Calculated properties

TaW2Ru (space group F-43m) was studied in PET-OMat-S (machine-learned potential), where its lowest zone-centre optic mode frequency (negative when imaginary) equals 126.1 1/cm.
Within DFT (r2SCAN), RbKNb2O6 (space group R3m) is found to have a formation energy from the elements of -2.7 eV atom⁻¹.
Within hybrid DFT (HSE06), tetragonal ordered Sc0.75In0.25N (space group No. 139) (at 3 gigapascals) is found to have a calculated band gap of 1.6 eV.
monoclinic Fe2OsP8Ru (space group No. 12) was studied in DFT (r2SCAN), where its average volume per atom equals 14 Å³ per atom.